Task: estimate the Hartree-Fock result for Rb$_4$K$_8$Tl$_4$SeCl$_{15}$ (Cm).
Answer: largest atomic spin magnetic moment 0.694 μ_B

Q: What does DFT-LDA give for a (001)-oriented CaYAgS$_3$ surface (P2$_1$/m) (8.8 Å film)?
A: The calculated E$_g$^dir is 1.229 eV.

Q: What does vdW-DF-cx give for a substitutional phosphorus impurity at the selenium site (PSe) (site 1 of 4) in TaMoS$_2$Se$_2$ (P3m1) (1 in 12)?
A: The N(E) within ~0.4 eV of E$_F$ is 0.463 states/eV per atom.

Task: estimate the DFT (PBEsol) result for TiCu4 (Pnma).
Answer: N(E) within ~0.4 eV of E$_F$ 0.416 states/eV per atom

Task: estimate the DFT (PBEsol) result for a substitutional arsenic impurity at the germanium site (AsGe) (next to 4 Sn) in Sn$_5$Ge$_7$ (P3) (1 in 21).
Answer: substitution energy 0.00 eV

Q: What does HSE06 hybrid DFT give for the (11-20) surface of SrAuP (P63/mmc) (8.6 Å film)?
A: The electron affinity (EA) is 2.79 eV.

Task: estimate the DFT (PBEsol) result for the (100) surface of KNaSmTaO5 (P4/nmm) (11.3 Å film).
Answer: total magnetic moment per atom 0.56 μB/atom

Task: estimate the HSE06 hybrid DFT result for VRh$_8$ (I4/mmm) (remark: doubtful: it includes the strain energy of another functional's geometry).
Answer: ΔH$_f$ -0.23 eV atom⁻¹

Task: estimate the DFT (PBEsol) result for a neutral native barium interstitial (Ba$_{i}$) in Ba$_2$FeTaO$_6$ (P4/mmm) (30-atom cell) (remark: not the ground state).
Answer: N(E) within ~0.4 eV of E$_F$ 0.246 states/eV per atom, spin polarization P close to the Fermi level -50.68 %, total magnetization of the cell 11.53 μ_B and largest atomic spin magnetic moment 3.182 μ_B

Q: What does r2SCAN meta-GGA give for VGeO4 (I41md)?
A: The directional harmonic mean hole mass ⟨1/m$_h$*⟩⁻¹ is 3.920 m0 and the largest atomic spin magnetic moment is 1.023 μ_B.

Task: estimate the DFT-LDA result for a neutral copper interstitial defect (Cu$_{i}$) in TlAlI$_4$ (P2$_1$/c) (24-atom cell, from the pure elements) (remark: doubtful: it includes the strain energy of another functional's geometry).
Answer: energy of formation 1.93 eV

Q: What does mTASK give for a substitutional hydrogen impurity at the oxygen site (HO) (6-fold site) in Ca$_6$SnO$_8$ (Fm$\bar{3}$m) (1 in 16) (remark: doubtful)?
A: The total magnetization of the cell is 0.222 μ_B and the largest atomic spin magnetic moment is 0.063 μ_B.

Q: What does HSE06 hybrid DFT give for a substitutional gallium impurity at the tin site (GaSn) in ZrIrSn (P$\bar{6}$2c) (1 in 12)?
A: The N(E) within ~0.4 eV of E$_F$ is 0.252 states/eV per atom.

Q: What does HSE06 hybrid DFT give for Ti$_5$SiCN$_3$ (Imm2)?
A: The calculated bandgap energy is 0.00 eV.

Q: What does DFT (PBEsol) give for a (11$\bar{2}$0)-oriented ordered Cd$_{0.8}$Hg$_{0.2}$S$_{0.4}$Se$_{0.6}$ surface (R3m) (4.2 Å film)?
A: The electron affinity (EA) is 3.93 eV.

Task: estimate the AM05 result for a substitutional cadmium impurity at the aluminum site (CdAl) (3-fold site) in π-Mg$_3$FeAl$_9$Si$_5$ (1 in 18).
Answer: N(E) within ~0.4 eV of E$_F$ 0.245 states/eV per atom

Q: What does r2SCAN meta-GGA give for a (100)-oriented Ga-III surface (11.2 Å film)?
A: The E$_{vac}$ − E$_F$ is 4.26 eV.
Experimentally, Ga (Cmce) has a work function of 4.16 eV (mean of literature values, surface cleanliness less certain).

Q: What does HSE06 hybrid DFT give for neutral manganese on the lanthanum site (MnLa) in LaMnGe (P4/nmm) (24-atom cell) (remark: doubtful: the result may owe much to the strain of another method's geometry)?
A: The N(E) within ~0.4 eV of E$_F$ is 0.451 states/eV per atom and the spin polarization P close to the Fermi level is -43.93 %.

Task: estimate the rVV10 result for Hf2VSe3Te3 (Cm).
Answer: N(E) within ~0.2 eV of E$_F$ 0.477 states/eV per atom, spin polarization P close to the Fermi level 63.89 % and largest atomic spin magnetic moment 1.518 μ_B

Task: estimate the DFT (PBEsol) result for a neutral Ga vacancy (site 1 of 2) in Zn3Ga2Ge3N8 (P-4) (32-atom cell, from the pure elements).
Answer: energy of formation 7.51 eV

Task: estimate the PET-OMat-S (machine-learned potential) result for a (10$\bar{1}$0)-oriented Ag$_3$In surface (P6$_3$/mmc) (10.2 Å film).
Answer: E$_{surf}$ 0.61 J/m²

Task: estimate the optB88-vdW result for Pd5HgAs (P4/mmm).
Answer: N(E) within ~0.4 eV of E$_F$ 0.435 states/eV per atom

Q: What does DFT (PBEsol) give for a (110)-oriented B$_2$NP surface (Pmc2$_1$) (12.5 Å film)?
A: The ionization potential (IP) is 5.09 eV.

Q: What does DFT (PBEsol) give for CoAg$_2$Al$_2$ (Fmmm)?
A: The density is 7.226 g/cc, the average nearest-neighbour interatomic distance is 2.735 angstrom and the Ag–neighbour distance averaged over the 12 closest atoms is 2.760 angstrom.